Compound  Space group  Theory  Result
CaNi$_{2}$RhGa$_{4}$  No. 166  r2SCAN  absorptive part of the interband relative permittivity at 0.5 eV 41; absorptive part of the interband relative permittivity at 0.75 eV 42; absorptive part of the interband relative permittivity at 1 eV 20; absorptive part of the interband relative permittivity at 1.25 eV 25; absorptive part of the interband relative permittivity at 1.5 eV 24; absorptive part of the interband relative permittivity at 2 eV 13
BaIrGa$_{4}$  No. 51  r2SCAN  absorptive part of the interband relative permittivity at 3 eV 13; absorptive part of the interband relative permittivity at 5 eV 8.4
YInGa2  P4/mmm  r2SCAN  absorptive part of the interband relative permittivity at 0.5 eV 59; absorptive part of the interband relative permittivity at 0.75 eV 19; absorptive part of the interband relative permittivity at 1 eV 30; absorptive part of the interband relative permittivity at 1.25 eV 44; absorptive part of the interband relative permittivity at 1.5 eV 38; absorptive part of the interband relative permittivity at 2 eV 27
Sc$_{7}$Au$_{3}$N$_{2}$  No. 65  r2SCAN  absorptive part of the interband relative permittivity at 0.5 eV 32; absorptive part of the interband relative permittivity at 0.75 eV 23; absorptive part of the interband relative permittivity at 1 eV 17; absorptive part of the interband relative permittivity at 1.25 eV 22; absorptive part of the interband relative permittivity at 1.5 eV 17; absorptive part of the interband relative permittivity at 2 eV 13